Calculated properties

According to DFT (PBEsol), a gallium substitutional on platinum (Ga_Pt) in tetragonal CrPt4PdP [P4/mmm] (1 out of 16) has a lattice constant a of 3.884 Å, a lattice constant c of 6.854 Å, a mean distance from the doped site to its 2 nearest neighbours of 2.568 Å and a change in volume per atom of 0.529 %.
According to r2SCAN meta-GGA, chlorine on a lattice site (Cl_Ge) in hexagonal-diamond Ge (1 out of 36) has a substitution energy of 1.80 eV.
According to DFT (PBEsol), cubic Zr2AgS4 [Fd-3m] has a density of states within about 0.4 eV of the Fermi level of 0.391 states/eV per atom.
According to DFT (PBEsol), a lithium substitutional on copper (Li_Cu) in tetragonal MgCu2SbS4 [I-42m] (1 out of 8) has a substitution energy of -1.57 eV.